Calculated properties

Compound; System; Method; Remark; O 1s XPS peak position on a binding-energy scale zeroed at the adsorbate-free surface's vacuum level and calibrated with one measured line [eV]; Binding energy offset of the oxygen 1s photoemission peak from the substrate's own peak [eV]
am-SiO2 with a surface OH concentration of 4.1 per nm²; "surface O atom (bonded to Si, and to Si of the adsorbate; 0.4 Å below the adsorbate-free surface's top heavy atom) beside the adsorbed product of the step O-H* + Si2Cl6 → O-Si(SiCl3)Cl2* + HCl (SiCl3 = trichlorosilyl), coverage 0.69 per nm²"; HSE06 ΔSCF on r2SCAN+rVV10 geometries; "its lab check passed, but had no case like this; one small patch, and a learned potential made the glass; the surface is metastable, as it has a lower form; the product may have lower forms"; 538.26; 0.09